Simulation summary

| compound | space group | case | method | remark | result |
|---|---|---|---|---|---|
| Sc6RuGa2 | P-62m | (10-10) surface, 19.8 Å film | r2SCAN+SOC | doubtful: it includes the strain energy of another functional's geometry | surface formation energy 1.4 J/m² |
| MgNi2Al | No. 225 | - | HISS | - | DOS near EF (about ±0.4 eV) 0.397 states/eV per atom |
| La3YSc2O9 | No. 8 | fluorine substituting for oxygen (site 3 of 9), site fraction 1/27 | SOGGA11 | - | computed widest band gap in the vicinity of the Fermi level 3.476 eV; computed ε(lowest unoccupied) − ε(highest occupied) 0.000 eV |
| Ag3SiTe4 | I-42m | (100) surface, 9.2 Å film | HSE06 | - | computed bandgap energy 0.0 eV |
| La2OSe2 | No. 36 | (110) surface plane, 16.1 Å thick | SevenNet-0 (machine-learned potential) | - | surface formation energy 0.7 J/m² |
| HfPdSi | Pnma | neutral Al interstitial, 24-atom cell, from the pure elements | SevenNet-l3i5 (machine-learned potential) | - | formation enthalpy 3.5 eV |
| Nb3MoCN2 | Immm | (010) surface, 10.9 Å film | r²SCAN | - | surface formation energy 1.8 J/m² |
| NaAg2BiBr6 | R3 | neutral O interstitial, 30-atom cell, from the pure elements | PBEsol | - | formation enthalpy 0.3 eV |